First-principles data

* HfSiS (P4/nmm): GGA-PBEsol resistivity at 300 K of a square wire 8 nm wide 44.7 μΩ cm